First-principles data

Formula, Case, Method, Remark, Result
amorphous Si3N4 surface with 4.3 NH2 nm⁻² and 4.3 NH nm⁻², "acetic acid adsorbed, surface cell area 1.16 nm²", transition-state theory on HSE06-D3(BJ)//r2SCAN+rVV10, not checked against measurements; one patch of a glass that a learned potential made; the slab has a lower form, Arrhenius activation energy of molecular desorption at 250 °C 0.98 eV; base-10 logarithm of the rate constant for desorption of the intact molecule in s⁻¹ at 150 °C 6.5; base-10 logarithm of the rate constant for desorption of the intact molecule in s⁻¹ at 250 °C 8.8; base-10 logarithm of the rate constant for desorption of the intact molecule in s⁻¹ at 350 °C 10.3; base-10 logarithm of the rate constant for desorption of the intact molecule in s⁻¹ at 450 °C 11.3
gas-phase ion-pair formation e⁻ + InMe2(nPr) → InMe(nPr)⁺ + CH3⁻ + e⁻, -, r2SCAN-D4//ωB97X-D3(BJ), not checked against measurements, 0 K thermochemical threshold energy 8.25 eV